r²SCAN predicts that a (111) slab of Fe5SiB2 (I4/mcm) has a surface energy of 2.5 J/m².
r²SCAN predicts that the (001) surface of Zr2NiSi (Amm2) has a surface energy of 1.6 J/m².
r²SCAN gives a (001) slab of Ge7Si25 (P1) a surface energy of 1.4 J/m².
r²SCAN+rVV10 predicts that the (11-1) surface of CsAs2Te4 (P-1) has a surface energy of 0.2 J/m².
PBEsol gives a (100) slab of Ti3Si (P42/n) a surface energy of 2.2 J/m².
r²SCAN predicts that a (2-1-13) slab of NaInCl3 (R3) has a surface energy of 0.2 J/m².
r²SCAN gives a (40-1) slab of niobium diarsenide (C2/m) a surface energy of 1.4 J/m².
r²SCAN predicts that a (102) slab of ZnSiAsP (I212121) has a surface energy of 0.9 J/m².
r²SCAN gives the (100) surface of Bi12RuO20 (I23) (remark: may be polar) a surface energy of 0.6 J/m².
r²SCAN predicts that the (101) surface of SmMnSbO (P4/nmm) has a surface energy of 0.9 J/m².
r²SCAN gives a (100) slab of NaAlSi2N4 (I-4) a surface energy of 2.3 J/m².
r²SCAN predicts that a (100) slab of PrFeGe3 (I4mm) has a surface energy of 1.0 J/m².
r²SCAN predicts that a (111) slab of pyrochlore lanthanum dititanate (remark: may be polar) has a surface energy of 1.1 J/m².
r²SCAN gives a (11-26) slab of GaAlSb2 (R3m) a surface energy of 0.7 J/m².
r²SCAN+rVV10 gives a (111) slab of cubic magnesium phosphide a surface energy of 0.8 J/m².
r²SCAN gives a (0001) slab of BiRu2O6 (P-31m) a surface energy of 0.7 J/m².
r²SCAN+U predicts that a (100) slab of BiNiO(AsO4) (P-1) has a surface energy of 0.5 J/m².
r²SCAN gives the (01-15) surface of CdGaSbS (R3m) (remark: may be polar) a surface energy of 0.7 J/m².
r²SCAN predicts that a (110) slab of Mg2SnSiP4 (I-4) has a surface energy of 0.8 J/m².
r²SCAN predicts that a (112) slab of trimanganese silicide (I4/mmm) has a surface energy of 1.8 J/m².
r²SCAN+rVV10 gives a (110) slab of CdBeSe2 (I-42d) a surface energy of 0.6 J/m².
r²SCAN+U predicts that a (111) slab of Sr4Mn3O10 (Cmce) has a surface energy of 1.1 J/m².
r²SCAN+rVV10 predicts that a (10-13) slab of TlSn2Se3 (P-3m1) (remark: perhaps lowered by a distortion) has a surface energy of 0.3 J/m².
r²SCAN+rVV10 predicts that a (213) slab of scheelite-type CaZnF4 (remark: perhaps lowered by a distortion) has a surface energy of 0.7 J/m².